Computed values

- Nb4N3 (I4/mmm, no. 139), V_Nb–O complex, the lowest of the inequivalent Nb sites, O next to 5 Nb, host N displaced off the lattice sites: r2SCAN+rVV10 on rescaled r2SCAN geometries (remark: not checked against measurements; the lowest interstitial has a host atom off its site, which may take a high barrier to reach; in the undisturbed crystal it would dissolve less, bind to vacancies more strongly and perhaps move faster) vacancy trapping energy of interstitial oxygen neglecting zero-point energy (positive when trapping is favorable) 1.47 eV, vacancy trap binding energy for the oxygen interstitial (attraction positive, r2SCAN ZPVE included) 1.46 eV